{"formula": "Ta3ZrW2C3", "sg": "P3m1", "xc": "PBEsol", "electronic density of states near the Fermi level (within about 0.2 eV) [states/eV per atom]": 0.459}
{"formula": "ordered Al0.5Ga0.5Te", "sg": "Cm", "xc": "LDA", "remark": "doubtful: it includes the strain energy of another functional's geometry", "ΔE_f [eV per atom]": -0.3}
{"formula": "Pd2Cu2Ag3", "sg": "Cm", "case": "+2% biaxial strain in the (010) plane", "xc": "PET-OMAD-S (machine-learned potential)", "atomic volume [Å³/atom]": 15}
{"formula": "Fe4Pd3Ni", "sg": "I4/mmm", "case": "-1.6% biaxial strain in the (001) plane", "xc": "SevenNet-l3i5 (machine-learned potential)", "atomic volume [Å³/atom]": 13}
{"formula": "Ni7Al", "sg": "I4/mmm", "xc": "PBEsol", "atomic volume [Å³/atom]": 11}
{"formula": "MnAlSn", "sg": "P4/nmm", "case": "spins up-down-up-down", "xc": "GAM", "maximum spin magnetic moment on a single atom [μB]": 3.367}
{"formula": "ordered In0.75Al0.25Sb", "sg": "P2/m", "case": "+1.2% shear strain between [100] and [010]", "xc": "PBEsol", "calculated bandgap energy [eV]": 0.0}
{"formula": "Y5N", "sg": "R-3m", "case": "-1.5% uniaxial strain along [1-100]", "xc": "HSE06", "calculated bandgap energy [eV]": 0.0}
{"formula": "SrMnF6", "sg": "P312", "xc": "WC", "remark": "doubtful", "effective mass of electrons [m_0]": 8.50}
{"formula": "MgHg4Se2Te3", "sg": "I-4m2", "xc": "SG4", "transverse sound velocity v_t of the polycrystalline aggregate [km/s]": 1.316, "Debye characteristic temperature from elastic data [K]": 139.1}
{"formula": "SbOCl", "sg": "P4/nmm", "xc": "HSE03", "calculated bandgap energy [eV]": 2.5}
{"formula": "ReCl6", "sg": "P-31m", "case": "-2% biaxial strain in the (0001) plane", "xc": "r2SCAN+rVV10", "atomic volume [Å³/atom]": 23}
{"formula": "Cd2Cu4S5Se", "sg": "P3m1", "xc": "r2SCAN", "electronic density of states near the Fermi level (within about 0.4 eV) [states/eV per atom]": 0.683}
{"formula": "Ti2GaC", "sg": "R3m", "xc": "PBEsol", "ΔE_f [eV per atom]": -0.8}
{"formula": "BiY2FeO6", "sg": "R3", "xc": "MACE-MPA-0 (machine-learned potential)", "remark": "not the ground state", "atomic volume [Å³/atom]": 14}
{"formula": "SrSnOSe2", "sg": "P2_12_12_1", "xc": "HSE06", "effective mass of electrons [m_0]": 0.28}